Calculated properties

[BEEF-vdW on rev-vdW-DF2 geometries] clean nickel (111) surface, ordered monolayer of the phosphonic acid C11H26NO3P (R-PO(OH)2 → RPO3H* + ½ H2, R = 11-aminoundecyl), grafting density 3.85 molecules/nm², 1 per simulation cell (remark: not checked against measurements; uncertain by about 0.2 μB): FM slab spin moment difference, coated minus uncoated = 0.2 μB per molecule
[rev-vdW-DF2] clean cobalt (0001) surface, ordered monolayer of the phosphonic acid C11H26NO3P (R-PO(OH)2 → RPO3H* + ½ H2, R = 11-aminoundecyl), grafting density 3.81 molecules/nm², 1 per simulation cell (remark: not checked against measurements; uncertain by about 0.2 μB): FM slab spin moment difference, coated minus uncoated = 0.0 μB per molecule